Computed values

formula  symmetry  method  result
Ca3Cu6Zn2  Im-3m  DFT (r2SCAN)  optical reflectivity R at 450 nm 52 %; optical reflectivity R at 550 nm 63 %; optical reflectivity R at 633 nm 70 %; optical reflectivity R at 650 nm 72 %
Ti2NiIr2AgAl2  P-4m2  DFT (r2SCAN)  magnetization M 0.00 μB per atom